DFT results

TlCrS2 (Cm) by GGA-PBE => theoretical lowest direct bandgap 0.74 eV
Li4BeO3 (C222_1) by GGA-PBE => V/N 8.0 Å3/atom